First-principles data

Q: What does MACE-MPA-0 (machine-learned potential) give for Hf6Nb6Sn3Si [R-3]?
A: The Debye temperature derived from elastic moduli is 297.5 K.

Q: What does r2SCAN give for the Y_Sc (q = 0) defect in YScAl2N4 [C2/m] (32-atom cell)?
A: The average outward breathing displacement of the defect's nearest neighbours is 0.082 Å and the maximum change in position of a host atom is 0.118 Å.

Task: estimate the r2SCAN result for the V_Sb (q = 0) defect in Ba2Mg2Sb2O [P63/mmc] (42-atom cell).
Answer: average outward breathing displacement of the defect's nearest neighbours -0.174 Å and maximum change in position of a host atom 0.174 Å

Q: What does PBEsol give for the V_In (q = 0) defect (site 1 of 4) in In4Ga3PAs6 [P1] (28-atom cell)?
A: The theoretical occupied-unoccupied gap is 0.000 eV.